Calculated properties

PtV<sub>8</sub> [I4/mmm] | DFT (r2SCAN) | abs. cross section per particle volume (small sphere in water, 400–700 nm): 10 μm²/μm³ | abs. cross section per particle volume (small sphere in water, 700–1350 nm): 3.8 μm²/μm³